Q: What does r2SCAN meta-GGA give for an O atom (bonded to 1 In and 3 Zn; 2.69 Å from the defect) at an O vacancy holding two H (charge 0; as two H on metals; the missing O was bonded to 2 In and 2 Zn; nearest metals Zn at 2.1 Å, Zn at 2.1 Å, In at 2.2 Å, In at 2.8 Å and Zn at 3.2 Å) in amorphous In-Zn oxide (In:Zn = 1:5) (remark: not checked against measurements; a learned potential made the glass; with the core hole its sign may differ)?
A: The initial-state O 1s core-level shift (CLS) from the mean O binding energy in the defect-free film is -0.14 eV and the O 1s BE shift (initial state only, same atom, defective minus pristine) is -0.40 eV.

Q: What does r2SCAN+rVV10 give for the band of the bend of IrH bonded to 9 Ir (the lower in wavenumber of 2 such; one mode per cell) at the reacting site after the step GeH4 → GeH3* + H* on clean Ir(111) surface (cell area 1.0 nm²) (remark: such values missed their lab check in r2SCAN+rVV10; the product may have lower forms)?
A: The vibrational frequency in the harmonic approximation is 400 1/cm and the harmonic frequency of the deuterated isotopologue (D replacing H) is 284 1/cm.

Task: estimate the r2SCAN on HSE06 geometries result for silver incorporated on the aluminum sublattice in wurtzite AlN [No. 186] (net charge 0, spin quantum number 1, approx. C1 local symmetry).
Answer: spin population summed over all Ag atoms 0.47 electrons, spin population summed over all Al atoms 0.04 electrons and spin population summed over all N atoms 1.50 electrons

Task: estimate the HSE06-D3(BJ)//r2SCAN+rVV10 result for the reaction O-H* + TiCl4 → O-TiCl3* + HCl (first ligand exchange) on hydroxylated rutile SnO2(110), with 4.7 terminal OH and 4.7 bridging OH per nm² (1.29 nm² cell) (remark: r2SCAN+rVV10 missed its lab check on barriers; includes a rearrangement after desorption; sensitive to the slab's thickness; the saddle may be that of another motion).
Answer: overall reaction barrier, maximum energy rise from any state to a subsequent state, including product desorption 1.01 eV

Task: estimate the HSE06 on r2SCAN geometries result for a Ga atom (bonded to 4 O; 3.82 Å from the defect) at an O vacancy (charge 0; the missing O was bonded to 1 Ga and 3 Zn; nearest metals Zn at 1.6 Å, Zn at 1.6 Å, Zn at 1.9 Å, Ga at 2.2 Å and Ga at 3.2 Å) in amorphous Ga-Zn-O with Ga:Zn = 1:1 (remark: such values missed their lab check; a learned potential made the glass).
Answer: quadrupole interaction constant C_Q of the ⁷¹Ga nucleus 15.1 MHz

Q: What does HSE06 hybrid DFT give for a boron–boron defect pair (B$_{\mathrm{C}}$–B$_{\mathrm{Si}}$) in 3C-SiC (3C polytype, charge +1, spin 1/2, about Cs symmetry, nucleus: B with 3 C at 1.64 Å, part of the defect, 2.51 Å from the atom with the most spin) (remark: probably depends on the cell's size; in a test radical the isotropic part was over 25% off the all-electron value)?
A: The A(¹¹B) principal value (smallest in magnitude) is -1.41 MHz, the boron-11 HFC principal value (second largest in magnitude) is -1.83 MHz, the boron-11 HFC principal value (largest in magnitude) is -3.12 MHz and the core-polarization correction to the ¹¹B Fermi-contact hyperfine coupling is -0.60 MHz.

Q: What does HSE06 on r2SCAN geometries give for an O atom (bonded to 3 In and 1 Zn at 2.05 to 2.19 Å) in amorphous indium gallium zinc oxide with an atomic ratio of In:Ga:Zn = 2:1:1 (quenched sample no. 8, free of defects) (remark: such values missed their lab check; a learned potential made the glass)?
A: The ¹⁷O C_Q is 3.09 MHz.

Q: What does r2SCAN+rVV10 give for an unsupported (011) nanosheet comprising 8 cationic layers of antipolar Pbca-Hf$_{0.5}$Zr$_{0.5}$O$_2$ (Miller indices referred to a 10.0 × 5.2 × 5.1 Å cell, alternating Hf and Zr planes, 3 H$_2$O adsorbed per 73 Å² cell on each surface) (remark: not checked against measurements; sensitive to the arrangement of H; the k-mesh can miss a band edge)?
A: The electron affinity (EA) from the bulk conduction band minimum, higher-vacuum-level face is 2.39 eV and the bulk-referenced electron affinity (lower-vacuum-level side) is 2.28 eV.

Task: estimate the r2SCAN meta-GGA result for Pt segregant at the Ti-terminated Ru(0001)/TiN(111) coincidence interface (energetically preferred site, 1.01 nm² of interface per solute atom, 16:13 surface cells matched at 13.9°, mismatch strain of 0.3% and 0.3% taken up by TiN) (remark: an idealized interface, with no sites tried inside the TiN).
Answer: nearest Ru neighbour distance from the Pt solute 2.67 Å, nearest Ti neighbour distance from the Pt solute 2.75 Å, nearest N neighbour distance from the Pt solute 3.32 Å, Bader charge of the platinum solute -1.01 e, magnetic moment of the Pt solute (Hirshfeld) 0.00 Bohr magnetons and platinum solute atomic volume from Voronoi analysis 14.4 Å3

Q: What does DFT (PBEsol) give for the band of the skeletal bend at Si bonded to three F and two Ru (mixed with the Ru-F stretch of F bonded to Ru and Si; the lower in wavenumber of 2 such; one mode per cell) at the reacting site before the step F* + SiF3* → SiF4 (earlier: SiF4 dissociates at its bond to F) on bare Ru(0001) (1.0 nm² cell) (remark: such values missed their lab check in r2SCAN+rVV10)?
A: The vibrational frequency in the harmonic approximation is 296 1/cm.

Task: estimate the HSE06-D3(BJ)//r2SCAN+rVV10 result for the reaction AlCl3(g) → AlCl2* + Cl* (dissociative adsorption; AlCl2 goes to the In atom and Cl to the N atom) at two bonded surface atoms (bare In and bare N) on clean InN(11$\bar{2}$0) surface (1.40 nm² surface cell) (remark: not checked against measurements).
Answer: pre-reaction adsorption energy, negative when bound -4.12 eV and reaction energy relative to the separated reactants -1.19 eV

Task: estimate the r2SCAN meta-GGA result for the Σ99 (771)[1-10] symmetric tilt grain boundary in rock-salt MgO (remark: not checked against measurements).
Answer: energy per unit area to cleave the defect-free crystal along the boundary planes 5.71 J m-2

Task: estimate the r2SCAN on HSE06 geometries result for an aluminum–nitrogen defect pair (Al$_{\mathrm{Hf}}$–N$_{\mathrm{O}}$) in ferroelectric orthorhombic HfO$_2$ (charge +1, spin 1/2, on the O site with 3 Hf at a mean 2.10 Å, about C1 symmetry, nucleus: Al with 4 O at 1.81 to 2.02 Å and 1 N at 1.93 Å, part of the defect, 1.93 Å from the atom with the most spin) (remark: the electron may be partly the host's own; the isotropic part lacks core polarization).
Answer: isotropic component of the aluminum-27 hyperfine interaction -36.1 MHz and axial part b of the aluminum-27 hyperfine interaction (A∥ = A$_{iso}$ + 2b) 0.66 MHz

Q: What does DLPNO-CCSD(T)/CBS//B3LYP-D4 plus ωB97M-V/SMD solvation give for the aqueous reaction HOCl + SiH4 → HCl + SiH3(OH) (undissociated molecules at 1 mol/L in pure water, no explicit solvent) (remark: checked against only a few measurements)?
A: The ΔG$_{rxn}$ at 25 °C is -334.4 kJ mol⁻¹.

Q: What does r2SCAN on r2SCAN+rVV10 geometries give for a surface O atom (bonded to Ga and Zn, and to Hf of the adsorbate; 0.7 Å below the adsorbate-free surface's top heavy atom) beside the adsorbed product of the step O-Hf(NEtMe)3* + H2O → O-Hf(NEtMe)2(OH)* + HNEtMe (earlier: Hf(NEtMe)4 binds at O-H and loses NEtMe as HNEtMe) on a-InGaZnO$_4$ (6.9 OH/nm²) (θ = 0.86 nm⁻²) (remark: one small patch, and a learned potential made the glass; the surface is metastable, as it has a lower form; the product may have lower forms)?
A: The Bader atomic charge q(O) in the electronic ground state is -1.27 e and the final-state Bader charge of O, including the core-hole charge is -0.77 e.

Task: estimate the HSE06 hybrid DFT result for Hf on Al's site in InAlP2 [P-4m2].
Answer: nearest-neighbor Hf-P distance (charge state +1) 2.52 Å, off-center displacement of Hf (charge state +1) 0.01 Å, nearest-neighbor Hf-P distance (charge state 0) 2.53 Å and off-center displacement of Hf (charge state 0) 0.01 Å

Q: What does TASK on r2SCAN geometries give for Sr-doped ZnO (P63mc, 1.39% of Zn sites substituted, 5.9×10²⁰ cm⁻³) (periodically doped with neutral impurities, r2SCAN cell parameters from before doping, excluding SOC) (remark: not checked against measurements)?
A: The calculated intrinsic band gap of the host material is 2.066 eV and the calculated E$_{LUMO}$ − E$_{HOMO}$ of the doped cell over the sampled k-points is 2.104 eV.

Task: estimate the RPBE//rev-vdW-DF2 result for the formation of AlH$_2$* and Me-amd* from AlH$_2$(Me-amd)* on the RuAl(110) surface terminated by aluminum and ruthenium (Me-amd: N,N'-dimethylacetamidinate) (remark: only an estimate, as no saddle converged; further bonds break past the saddle).
Answer: energy barrier for the surface reaction from the adsorbed initial state 2.82 eV and transition-state energy referenced to the vapour-phase reactant -0.24 eV

Task: estimate the LAK on r2SCAN geometries result for F-43m InSb containing 9.0×10²⁰ cm⁻³ of N_Sb defects (6.25% of Sb sites) (ordered neutral dopants, r2SCAN+rVV10 lattice parameters of the pristine host, spin-orbit coupling neglected) (remark: not checked against measurements; the doped cell's gap is inverted; the doped cell is a semimetal).
Answer: shift of the valence band maximum on doping, referenced to the host atomic cores -0.074 eV, Bloch character retained by the valence band edge 85 %, percentage contribution of nitrogen to the valence band maximum (VBM) 2.1 %, ΔE$_{CBM}$ (doped minus undoped, host cores aligned) -0.825 eV, spectral weight retained by the conduction band edge 66 % and atom-projected weight of N at the conduction band edge E$_C$ 4.4 %

Q: What does HSE06 hybrid DFT give for substitutional N on an O site near the amorphous Al$_2$O$_3$/amorphous InGaZn$_4$O$_7$ interface (site with 1 Ga, 1 In and 2 Zn neighbors in amorphous InGaZn$_4$O$_7$, 6.4 Å away from interface 1) (remark: one site in one model; the glass itself may hold the carrier; includes a wider rearrangement of the stack; this method missed its lab check)?
A: The defect level (+2/+1) above E$_V$ of a-InGaZn$_4$O$_7$ is 1.48 eV, the separation between the amorphous InGaZn$_4$O$_7$ conduction-band edge and the +2/+1 trap level, E$_C$ − E$_t$ is 1.00 eV, the defect level (+2/+1) above E$_V$ of a-Al$_2$O$_3$ is 1.15 eV, the separation between the amorphous Al$_2$O$_3$ conduction-band edge and the +2/+1 trap level, E$_C$ − E$_t$ is 4.29 eV, the defect level (+1/-1) above E$_V$ of a-InGaZn$_4$O$_7$ is 1.49 eV and the separation between the amorphous InGaZn$_4$O$_7$ conduction-band edge and the +1/-1 trap level, E$_C$ − E$_t$ is 0.99 eV.

Task: estimate the HSE06 + one-dimensional multiphonon theory result for arsenic incorporated on the gallium sublattice in β-Ga$_2$O$_3$ (Ga site type: 6 × O at mean 2.00 Å, spin polarization 1 μB at q = +1 and 0 μB at q = 0, metastable minimum used for q = +1) (remark: one charge is never the lowest (negative U); from an extrapolated curve; near or past the s-wave limit, so it only shows fast capture; such values missed their lab check badly, and real capture can be far faster).
Answer: electron-capture cross section of the +1 charge state at room temperature, direct multiphonon process 6.7e-13 cm², electron-capture cross section of the +1 charge state at 150 K, direct multiphonon process 1.2e-12 cm², electron-capture cross section of the +1 charge state at 450 K, direct multiphonon process 4.7e-13 cm², nonradiative electron capture coefficient at room temperature, direct multiphonon emission, for a center initially in charge state +1 1.5e-05 cm³/s and E$_a$ of the electron capture cross section around 300 K, defect initially in charge state +1 -0.02 eV

Q: What does r2SCAN meta-GGA give for intermetallic Pd$_2$Al$_3$ [No. 164] (D513, (11$\bar{2}$0) plane sheared toward [0001], other stresses relaxed) (remark: the indices depend on the axes' setting, which may be turned 180° about c from the usual one)?
A: The true (Cauchy) shear stress when sheared by 1.4% is 1.02 GPa, the true (Cauchy) shear stress when sheared by 3.5% is 2.52 GPa, the true (Cauchy) shear stress when sheared by 7% is 4.85 GPa, the true (Cauchy) shear stress when sheared by 10.5% is 6.99 GPa, the true (Cauchy) shear stress when sheared by 14% is 8.59 GPa and the true (Cauchy) shear stress when sheared by 17.5% is 9.44 GPa.

Q: What does PBEsol on r2SCAN geometries give for Bi on Ta's site in TaSi2 [P6222] (rich limits set by the pure elements or spontaneous vacancies, ignoring other compounds) (remark: not checked against measurements)?
A: The solution energy of Bi under Ta-rich conditions, relative to bulk Bi is 6.44 eV and the solution energy of Bi under Si-rich conditions, relative to bulk Bi is 4.70 eV.

Q: What does transition-state theory on HSE06-D3(BJ)//r2SCAN+rVV10 with a ωB97M-V cluster correction give for the reaction N-SiI3* + NH3 → N-SiI2(NH2)* + HI (co-reactant's ligand exchange; following N-H* + SiI4 → N-SiI3* + HI; the grafted Si is bonded to one NH of the surface) on β-Si$_3$N$_4$(0001) surface with 6.0 NH$_2$/nm² and 6.0 NH/nm² (1.50 nm² supercell) (remark: r2SCAN+rVV10 missed its lab check on barriers)?
A: The log_10 k(300 °C) for barrier crossing by the adsorbed reactant (k in s⁻¹) is 8.4 and the log_10 k(400 °C) for barrier crossing by the adsorbed reactant (k in s⁻¹) is 9.1.

Q: What does all-electron r2SCAN ΔSCF on r2SCAN+rVV10 geometries give for a C atom (bonded to 2 H and 2 C; one of 2 alike) of gaseous 1,3-cyclohexadiene (chd) (isolated molecule)?
A: The shift in C 1s core ionisation energy relative to carbon attached to 4 H in CH$_4$ gas is -0.16 eV.

Task: estimate the rev-vdW-DF2 result for SiHI$_2$ adsorbed on the mixed cobalt/silicon-terminated (100) face of CoSi already covered with 3.4 CH$_2$CHCH$_2$ species per square nanometer (surface cell area 1.17 nm²) (remark: the layer rearranges into a higher form than its reference, and a lower one may exist).
Answer: total net Bader charge summed over the adsorbate atoms -0.14 e, ΔΦ$_{ads}$ 0.60 eV and highest harmonic vibrational frequency of the adsorbate 2140 1/cm

Q: What does r2SCAN+rVV10 give for single Zr atom on suspended single-layer 1T-HfSe$_2$ with one V_Se in the top face (landing site when arriving from above) (remark: this method missed its lab check)?
A: The atom height above the monolayer mid-plane is 2.26 Å.

Q: What does optB88-vdW on rev-vdW-DF2 geometries give for an ordered monolayer of the carboxylic acid C7HF5O2 (R-COOH → RCOO* + ½ H2, R = pentafluorophenyl) on bare W(110) (remark: this kind of calculation missed its lab check; at one density or more, a carboxylate has bent over, and binds through its carbon too)?
A: The packing density with the lowest energy per molecule among 2.83, 3.54 and 4.04 is 4.04 molecules/nm².

Q: What does r2SCAN+rVV10 give for the reaction Ga(CH3)2* + H* → GaCH3* + CH4(g) (elimination from an adsorbed fragment; the group's CH3 leaves with the other site's H, and its Ga atom bonds to that site) at neighbouring atoms of two dimers in one row (Si-Ga(CH3)2 and Si-H) on otherwise hydrogen-terminated Si(001)-2×1 surface (2.36 nm² supercell)?
A: The TS bond length of the new C-H bond is 1.48 Å, the TS bond length of the new Ga-Si bond is 2.90 Å, the TS bond length of the scissile Ga-C bond is 2.19 Å, the TS bond length of the scissile Si-H bond is 1.93 Å and the lower limit for the imaginary reaction-coordinate frequency of the activated complex is 1313 1/cm.

Q: What does DFT (PBEsol) give for Na+Ga co-substituted rocksalt ZnO (cation-site fractions: 8.33% Na, 8.33% Ga) (stress-free, Zn$_{40}$Na$_4$Ga$_4$O$_{48}$ SQS supercell, one configuration) (remark: the same calculation in r2SCAN+rVV10 missed its lab check)?
A: The energy above the wurtzite phase is 133.4 meV per formula unit.

Q: What does TASK on r2SCAN geometries give for F-43m AlSb containing 5.4×10²⁰ cm⁻³ of C_Al defects (3.12% of Al sites) (ordered neutral dopants, r2SCAN+rVV10 lattice parameters of the pristine host, spin-orbit coupling neglected) (remark: not checked against measurements)?
A: The shift of the valence band maximum on doping, referenced to the host atomic cores is 0.019 eV, the Bloch character retained by the valence band edge is 97 %, the percentage contribution of carbon to the valence band maximum (VBM) is 0.6 %, the minority-spin VBM minus majority-spin VBM is 0.016 eV, the ΔE$_{CBM}$ (doped minus undoped, host cores aligned) is -0.057 eV and the spectral weight retained by the conduction band edge is 59 %.

Task: estimate the r2SCAN meta-GGA result for Ga dopant at the fcc-Cu Σ17[001](410) STGB (one solute per 0.79 nm² of GB, occupying the most loosely packed Cu site) (remark: this method missed its lab check).
Answer: ΔE$_{seg}$ (bulk Cu substitutional reference, negative = exothermic segregation) -0.15 eV